[harmonic transition-state theory on rev-vdW-DF2] *MoO(CH3)Cl3 + *H → *MoOCl3 + *CH4 on Mo(111) (remark: this method missed its lab check on barriers; only an estimate, as no saddle converged; a reactant or product has no intact minimum; further bonds break past the saddle): common logarithm of the rate constant of the forward reaction in s⁻¹ per site, at 200 °C and unit coverages = 11.3, common logarithm of the rate constant of the forward reaction in s⁻¹ per site, at 300 °C and unit coverages = 11.8, common logarithm of the rate constant of the forward reaction in s⁻¹ per site, at 400 °C and unit coverages = 12.1
[r2SCAN-D4//ωB97X-D3(BJ)] Br atom loss from gaseous SF5Br to form SF5 (remark: not checked against measurements): 0 K bond dissociation energy = 1.78 eV
[rev-vdW-DF2] HCHO adsorbed on Co/Si-terminated CoSi2(110) (remark: this method missed its lab check on binding energies): harmonic Gibbs free energy of adsorption at 10 Pa and 200 °C = -0.64 eV, harmonic Gibbs free energy of adsorption at 10 Pa and 300 °C = -0.38 eV, harmonic Gibbs free energy of adsorption at 10 Pa and 400 °C = -0.12 eV
[r2SCAN ΔSCF on r2SCAN+rVV10 geometries] Ir(111), with a quarter layer of O in fcc hollows (2×2), S atom (bonded to 3 Ir of the surface) of reacted COS (split into CO (on Ir) and S (on Ir)), coverage 0.98 per nm² (remark: its lab check passed, but had no case like this; other products may be lower): Fermi-referenced S 2p3/2 XPS binding energy calibrated to a single measured peak = 162.03 eV
[rev-vdW-DF2] SiClOC(CH3)(CHC(CH3)(O)) adsorbed on Ni/Si-terminated NiSi(010) (axes b < a < c): max. C-O bond length (adsorbate) = 1.54 Å, d_O–Si of the adsorbed species = 1.93 Å, d_Si–Cl of the adsorbed species = 2.10 Å
[harmonic transition-state theory on optB88-vdW//rev-vdW-DF2] the reaction Ni(iPr-amd)* → Ni(CH3CH(CH3)NC(CH3)NC(CH3)CH3)* + H* on Ni-terminated δ-Ni2Si(100) (axes b < a < c), iPr-amd: N,N'-diisopropylacetamidinate (remark: the same calculation in rev-vdW-DF2 missed its lab check on barriers): 200 °C forward rate constant, log10(k/s⁻¹) = 7.3, 300 °C forward rate constant, log10(k/s⁻¹) = 8.5, 400 °C forward rate constant, log10(k/s⁻¹) = 9.3, log10 of the reverse reaction rate per site in s⁻¹ at unit coverages and 300 °C = 8.3
[LAK on r2SCAN geometries] amorphous InGaZnO4 of low density (5.53 g/cm³), H atom (of a hydroxyl; nearest O at 0.967 and 2.50 Å; its O has Zn at 2.05 Å (which has 4 O), In at 2.12 Å (5 O)) at interstitial H (charge +1; as a hydroxyl; nearest metals In at 2.5 Å, Zn at 2.6 Å, Zn at 2.8 Å, Ga at 2.9 Å and Zn at 3.2 Å) (remark: such values missed their lab check, which had only other elements; a learned potential made the glass): ²H quadrupole coupling constant C_Q = 0.304 MHz, quadrupole asymmetry parameter η = 0.04
[r2SCAN-D4//ωB97X-D3(BJ)] gas-phase dissociative electron attachment e⁻ + Ge(CH2Ph)Cl3 → GeCl3 + CH2Ph⁻ (remark: not checked against measurements): thermodynamic threshold energy at 0 K = 1.74 eV
[harmonic transition-state theory on optB88-vdW//rev-vdW-DF2] loss of one H atom from adsorbed CH2NH2 to the Al/Co-terminated CoAl(110) surface, leaving CH2NH* and H* (remark: the same calculation in rev-vdW-DF2 missed its lab check on barriers): 200 °C forward rate constant, log10(k/s⁻¹) = 5.7, 300 °C forward rate constant, log10(k/s⁻¹) = 7.0, 400 °C forward rate constant, log10(k/s⁻¹) = 8.0, log10 of the reverse reaction rate per site in s⁻¹ at unit coverages and 300 °C = -0.8
[transition-state theory on optB88-vdW//r2SCAN+rVV10] amorphous SiO2 film surface with an areal OH density of 4.1/nm², reaction [C4H10O3P]* + Ru(tmm)(CO)3 → [C4H10O3P]Ru(tmm)(CO)2* + CO (Ru(tmm)(CO)3 = tricarbonyl(trimethylenemethane)ruthenium) at a full inhibitor layer of butylphosphonic acid (bound by BuPO3H2 + OH* → PC4H10O3* + H2O; 3.4 per nm²), 1.45 nm² supercell, gas pressure 10 Pa (remark: not checked against measurements; an unconfirmed saddle; one patch of a glass that a learned potential made; the slab has a lower form; with estimated vibrations): Arrhenius activation energy referenced to the adsorbed state at 250 °C = 1.68 eV, decadic logarithm of the rate coefficient in s⁻¹ for reaction out of the adsorbed state at 250 °C = -4.2, log10 of the backward rate constant (s⁻¹) at 250 °C = 7.3, log10 of the reaction probability at 250 °C = -14.6
[r2SCAN+rVV10//rev-vdW-DF2] reaction Ni(acac)* → Ni* + acac* on Al/Ni-terminated NiAl(110) precovered with 12.8 Al per nm², 0.94 nm² cell, acac: acetylacetonate (remark: the same calculation in rev-vdW-DF2 missed its lab check on clean surfaces' barriers; it binds differently on the clean surface): ΔE_TS relative to the clean surface (gas-phase reference for both) = -2.51 eV
[PBEsol + Boltzmann transport with a constant relaxation time] D019 ZrNi3 (space group P63/mmc), r2SCAN structure (remark: the same calculation in r2SCAN missed its lab check on Hall coefficients for a constant mean free path; a component's sign depends on the scattering that is assumed; so anisotropic that a polycrystal's value can lie far from the mean): 295 K ordinary Hall coeff. (low field, B along a, − for electrons, + for holes) = 14.9 ×10⁻¹⁰ m³/C, ordinary weak-field Hall coefficient at 295 K with the field along the c axis (negative for electron-like carriers) = 44.6 ×10⁻¹⁰ m³/C, directional mean of the ordinary Hall coefficient for ω_cτ ≪ 1 at 295 K (R_H < 0 for electrons) = 24.8 ×10⁻¹⁰ m³/C
[PBEsol] wurtzite AlN with 16.7% Dy on the cation sublattice, fully relaxed Al40Dy8N48 supercell, one special quasi-random structure: open-circuit longitudinal sound velocity along the c axis = 8.11 km/s
[r2SCAN] non-crystalline In-Zn oxide of metal composition In:Zn = 1:3, Zn atom (bonded to 4 O; 3.55 Å from the defect) at an O vacancy holding one H (charge +1; as H on metal; the missing O was bonded to 1 In and 3 Zn; nearest metals Zn at 1.9 Å, Zn at 2.0 Å, In at 2.3 Å, Zn at 2.4 Å and Zn at 3.1 Å) (remark: not checked against measurements; a learned potential made the glass; without the cell's charged background, about 0.2 eV higher per unit of positive charge; with the core hole its sign may differ): ΔE_B(Zn 1s, initial state) with respect to the pristine-film Zn average = -0.13 eV, initial-state contribution to the Zn 1s binding energy shift, referenced to the same atom with no defect present = 0.10 eV
[r2SCAN-D4//ωB97X-D3(BJ)] process e⁻ + MoCl(CO)3 → MoCl(CO)2⁻ + CO (DEA, gas phase) (remark: not checked against measurements): thermodynamic threshold energy at 0 K = -0.39 eV
[r2SCAN] amorphous mixed oxide of indium, gallium and zinc in the atomic proportions 1:1:2, Ga atom (bonded to 4 O at 1.83 to 1.86 Å), quenched structure 6, no defects (remark: such values missed their lab check; a learned potential made the glass): gallium-71 quadrupolar coupling C_Q = -13.9 MHz, quadrupole asymmetry parameter η = 0.21
[ωB97M-V/SMD//B3LYP-D4] neutral hydrolysis of the Ge–N bond of Ge(OH)3-NHGe(OH)3 (a model cluster for the oxidized germanium nitride surface) in water, 3 additional explicit water molecules, pure water, associative mechanism (remark: this method missed its lab check): ΔG of the reactant complex vs. separated reactants (25 °C) = 7.9 kJ/mol, G_rel of the 1st TS (forming Ge–O bond, 25 °C, zero at separated reactants) = 62.9 kJ/mol, relative free energy ΔG of the adduct IM1 at 25 °C (separated reactants taken as zero) = 51.0 kJ/mol, G_rel of the 2nd TS (2 H transfers, T = 25 °C, zero at isolated reactants) = 58.3 kJ/mol, G(INT2, adduct) − G(separated reactants) at 25 °C = 1.6 kJ/mol, ΔG(TS3, Ge–N cleavage) vs. separated reactants at 25 °C = 16.4 kJ/mol
[HSE06 (partly with r2SCAN force constants) + T-matrix and Boltzmann transport] wurtzite ZnO, Na_Zn center, charge state -1, free-carrier scattering neglected, directionally averaged (remark: the same calculation in r2SCAN missed its lab check on dopants that give free carriers; the defect's scattering is probably a little low): defect density required to reduce the lattice thermal conductivity by 10% at 300 K = 5.3e+19 cm⁻³, defect density required to reduce the lattice thermal conductivity by 50% at 300 K = 6.6e+20 cm⁻³
[r2SCAN+rVV10] B-site In substitutional in a freestanding hexagonal BN sheet (remark: the electrons may not be bound; such values missed their lab check): charge-state transition level (2-/-) referenced to the VBM = 5.64 eV, ε(-1/-2) − E_vac = -0.40 eV
[RPBE] gamma-MoC: lattice parameter a = 2.928 Å, cell length c = 2.834 Å [experiment: a = 2.901 Å (γ, hexagonal)]
[rev-vdW-DF2] NH3(ads) on TiSi(210) (Si-term., b < c < a) (remark: this method missed its lab check on binding energies): harmonic Gibbs free energy of adsorption at 10 Pa and 200 °C = -0.07 eV, harmonic Gibbs free energy of adsorption at 10 Pa and 300 °C = 0.15 eV, harmonic Gibbs free energy of adsorption at 10 Pa and 400 °C = 0.36 eV
[r2SCAN+rVV10//rev-vdW-DF2] decomposition of MoBr2* to MoBr* + Br* over silicon-terminated tetragonal MoSi2(112) with preadsorbed oxygen (12.1 atoms/nm²), in-plane cell area 1.24 nm² (remark: the same calculation in rev-vdW-DF2 missed its lab check on clean surfaces' barriers; the layer has a lower arrangement that the search missed; the saddle has no imaginary mode on a rigid slab; the surface itself rearranges; may include a further rebuilding of the surface): ΔE_TS relative to the clean surface (gas-phase reference for both) = 2.13 eV
[B3LYP-D4/C-PCM] first transition state in the aqueous cleavage of the Si-N bond of Si(NHSiH3)3-NH2 (a cluster model of silicon nitride) by F⁻ with NH4⁺, 3 further explicit waters, etchant at 1 mol/L, its parts already together, associative path; at this point: Si-F forms: silicon–nitrogen separation along the bond to the leaving group = 1.831 Å, unsigned wavenumber of the imaginary mode = 125 cm^-1, length of the partially formed Si-F bond = 2.261 Å, forming bond–leaving group bond angle = 77 °
[r2SCAN+rVV10] β-Si3N4(0001) with 6.0 NH2 and 6.0 NH per nm², band of the rock of CH2 bonded to C and Si (mixed with the rock of CH3 bonded to C; the higher in wavenumber of 2 such; one mode per cell) at the reacting site after the step N-H* + Si(nPr)Cl3 → N-Si(nPr)Cl2* + HCl, 1.5 nm² cell (remark: the product may have lower forms): band composition (share of the assigned motion) = 30 %